compound  symmetry  functional  remark  CBM effective mass [mₑ]
GeSb2SeTe3  R3m  r²SCAN+rVV10  doubtful  0.13